DFT results

Zr₃VIn₂C₂ (space group P3m1, No. 156) by r²SCAN => phonon contribution to the basal-plane electrical resistivity at room temperature 22.04 micro-ohm cm, phonon-limited electrical resistivity ρc at room temperature 81.00 micro-ohm cm, e-ph coupling constant 0.236, electron mean free path (EMFP) at room temperature 12.00 nm
BaCa₄Mg (space group P4/mmm, No. 123) by r²SCAN => phonon contribution to the basal-plane electrical resistivity at room temperature 34.41 micro-ohm cm, phonon-limited electrical resistivity ρc at room temperature 47.45 micro-ohm cm, e-ph coupling constant 0.327, electron mean free path (EMFP) at room temperature 6.610 nm